[r²SCAN+rVV10] a-Al2O3, one He atom, at one cell's bottleneck, in a ring of 4 Al and 4 O atoms, centred 1.82 Å from the nearest atom of the undisturbed glass, closest contact He to O 1.96 Å (remark: not checked against measurements; a learned potential made the glass): ETS − E_gas for permeation (TS: highest point of the easiest path through the glass, gas: free-gas reference state) = 1.99 eV, bottleneck energy of the easiest diffusion path through the glass, relative to the most stable site = 1.94 eV, zero-point energy (ZPE) correction to the energy barrier for permeation = 0.10 eV